Calculated properties

Calculations on CaScSb in I4/mmm with GGA-PBEsol yield a cell parameter a of 4.458 angstrom and a lattice parameter c of 16.04 angstrom. Calculations on PrFe2Si2(101) in I4/mmm (3.6 Å film) with PBEsol+SOC yield a calculated bandgap energy of 0.00 eV. Calculations on Ta4TiVO12 in Cm with r²SCAN yield a calculated bandgap energy of 0.00 eV. With rSCAN, we obtain for the (100) surface of HfGeO4 in P-421m (6.9 Å film) an electron affinity of 4.12 eV. With HISS, we obtain for an In substitutional on Sn (site 3 of 4) in La3Ru2Sn7 in P2/m (1 in 14) a near-Fermi-level density of states (DOS, window half-width ≈ 0.4 eV) of 0.465 states/eV per atom. With BEEF-vdW, we obtain for La4YAu5(101) in P4/mmm (14.4 Å film) an electron work function of 3.48 eV. Calculations on Ag4Cu3(001) in I4/mmm (12.6 Å film) with EAM (force field) yield a surface energy of 0.98 J/m2. Calculations on a neutral N vacancy (next to 1 Ta and 5 Zr) in Zr3TaN2 in Cmcm (24-atom cell, from the pure elements) with HSE (remark: doubtful: it includes the strain energy of another functional's geometry) yield a ΔEf of 3.96 eV. With HSE, we obtain for WMoGe4 in Cmmm a near-Fermi-level density of states (DOS, window half-width ≈ 0.2 eV) of 0.085 states/eV per atom. With r²SCAN, we obtain for GaAlP2(100) in C2/m (6.4 Å film) a surface energy of 0.74 J/m2. With GGA-PBEsol, we obtain for Cs4Al4AsTe7 in P1 (close pair) a calculated width of the largest electronic gap close to EF of 1.708 eV and a calculated E_gap (HOMO-LUMO) of 1.708 eV. With Stillinger-Weber (force field), we obtain for Cd2Zn2TeS3 in Cm a transverse acoustic velocity vT in polycrystalline form of 2.573 km s⁻¹ and a Debye temperature from elastic constants of 295.1 K. With HSE, we obtain for HfZr2Ga2(100) in P4/mbm (10.8 Å film) (remark: doubtful: it includes the strain energy of another functional's geometry) a surface energy of 2.20 J/m2. Calculations on ScZrRh6 in P4/mmm with r2SCAN+SOC yield a near-Fermi-level density of states (DOS, window half-width ≈ 0.4 eV) of 0.863 states/eV per atom. Calculations on Fe2Co(11-20) in P-6m2 (4.9 Å film) with r²SCAN (remark: doubtful) yield an electron work function of 3.84 eV. With GGA-PBEsol, we obtain for AgIn in P21/m a cell parameter a of 3.388 angstrom, a b of 4.516 angstrom, a lattice parameter c of 5.560 angstrom, a density of 9.107 g/cc, a mean nearest-neighbour distance of 2.823 angstrom and a ∠(a, c) of the conventional cell of 107.3 deg.